Calculated properties

With HISS + transition-state theory with a kT/h prefactor, we obtain for the arsenic dangling bond with two Ga back-bond neighbors near the interface between Al2O3 and As-terminated GaAs(001) (0.7 Å into the GaAs from interface 1, the upper As-terminated (001) face of GaAs against Al2O3, total charge +1, reaction: As-H + H on an anion → bare As + H2) (remark: one path at one site in one model; the bonds that change differ from those named; not checked against measurements) a log10 of the zero-point-corrected forward rate per second (at 125 °C) of 10.3, a log10 of the zero-point-corrected forward rate per second (at 400 °C) of 11.6, a log10 of the zero-point-corrected reverse rate per second (at 125 °C) of -15.6 and a log10 of the zero-point-corrected reverse rate per second (at 400 °C) of -3.7.

Calculations on a neutral Ga atom on Ge's site in clean Ge(001)-2×1 (1.28 nm² cell) with RPBE//r²SCAN+rVV10 (remark: r2SCAN+rVV10 missed its lab check; may include the trapping of the dopant's carrier) yield a segregation energy from the ninth atomic layer to the top atomic layer (negative if favourable) of -0.35 eV, a segregation energy from the ninth atomic layer to the second atomic layer (negative if favourable) of 0.45 eV, a segregation energy from the ninth atomic layer to the third atomic layer (between the dimer rows) (negative if favourable) of -0.11 eV, a segregation energy from the ninth atomic layer to the third atomic layer (under a dimer row) (negative if favourable) of -0.02 eV, a segregation energy from the ninth atomic layer to the fourth atomic layer (between the dimer rows) (negative if favourable) of -0.06 eV and a segregation energy from the ninth atomic layer to the fourth atomic layer (under a dimer row) (negative if favourable) of 0.02 eV.

Calculations on H interstitial in amorphous In-Zn-O (In:Zn = 1:5) (realization no. 6 of the 150-atom cell) with hybrid DFT (HSE06) (remark: a learned potential made the glass; the activation energy is too high, to judge by measurements; the highest saddle's energy is only estimated) yield a long-range migration barrier from the deepest site (charge +1) of 1.02 eV.

Calculations on Cl on O's site next to interstitial F in monoclinic ZrO2 [P21/c] (charge 0, on the O site with 3 Zr at 2.05 to 2.16 Å) with DFT (r2SCAN) (remark: such values missed their lab check, which had only other elements) yield an initial-state Zr 3d binding-energy shift from the perfect crystal (one atom 2.1 Å from the defect's centre) of 0.18 eV, an initial-state Zr 3d binding-energy shift from the perfect crystal (one atom 2.3 Å from the defect's centre) of 0.41 eV, an initial-state Zr 3d binding-energy shift from the perfect crystal (one atom 2.5 Å from the defect's centre) of 0.20 eV, an initial-state Zr 3d binding-energy shift from the perfect crystal (one atom 3.6 Å from the defect's centre) of 0.29 eV, an initial-state Zr 3d binding-energy shift from the perfect crystal (one atom 3.7 Å from the defect's centre) of 0.11 eV and an initial-state Zr 3d binding-energy shift from the perfect crystal (one atom 4.1 Å from the defect's centre) of 0.18 eV.